Formula & Symmetry & Case & Functional & Result \\
\hline
CrGe (chromium monogermanide) & P2$_{1}$3, no. 198 & (201) facet & r²SCAN & vacuum work function 4.48 eV \\
Cs$_{2}$Li$_{3}$GaO$_{4}$ & Ibam, no. 72 & - & r²SCAN & bulk modulus B$_{0}$ 52 GPa \\
Ca4RhZn & F-43m & - & r²SCAN & rigidity modulus 15 GPa; elastic modulus (E) 39 GPa \\
Ti5Al2CN2 & R3m & - & r²SCAN & bulk modulus B$_{0}$ 174 GPa \\